Simulation summary

We ran revPBE on a (001)-oriented surface of orthorhombic barium difluoride (space group Pnma, orthorhombic) (16.0 Å thick film) and found that its electron affinity is 0.9 eV.